MACE-MPA-0 (machine-learned potential) predicts that HfTaNb2C4 (P4/mmm) has a formation enthalpy of -0.71 eV per atom.